Calculations on SrCdSi [I-4m2] (on the lattice of SrAgSi) with r2SCAN meta-GGA yield a resistivity from phonons at 300 K (in the basal plane) of 45.65 μΩ cm, a resistivity from phonons at 300 K (along c) of 156.8 μΩ cm, an electron-phonon coupling constant λ of 0.397 and an electrons' mean free path at 300 K of 4.758 nm.

With optB88-vdW, we obtain for tetragonal Zn5Se4Te [I-4m2, no. 119] (+2% biaxial strain in the (100) plane) a calculated smallest direct gap of 0.614 eV.

With DFT (PBEsol), we obtain for rhombohedral Hg5Se4Te [R3m, no. 160] (remark: without LO-TO splitting) a highest zone-center phonon of 173 cm⁻¹.

With MACE-MPA-0 (machine-learned potential), we obtain for tetragonal LiBaSH [P4/nmm, no. 129] a bulk modulus of 31 GPa.

Calculations on Ba2Ca4Sr3Mg3 [C2/m] with optB86b-vdW (remark: doubtful: it includes the strain energy of another functional's geometry) yield an energy of mixing from Ba2SrMg and Ca2SrMg in the P4/mmm structure of 5.538 meV/atom.

Calculations on trigonal TiWSi2C4 [P3m1, no. 156] with DFT (PBEsol) yield a volume of 11.5 Å³ per atom.

Calculations on hexagonal TiPtGe [P-6m2, no. 187] with OFR2 yield a density of states within about 0.2 eV of the Fermi level of 0.444 states/eV per atom and a mean Fermi velocity of 2.989 10⁵ m/s.

With HSE06 hybrid DFT, we obtain for orthorhombic SnGeSi6 [Pmm2, no. 25] (at 4 GPa) a calculated smallest direct gap of 0.775 eV.